DFT results

Br4Cl2LuRb3 (P-1) by DFT-PBEsol => bulk modulus K 13 GPa
BaCsN3O6 (R3) by MACE-MPA-0 (machine-learned potential) => bulk modulus K 20 GPa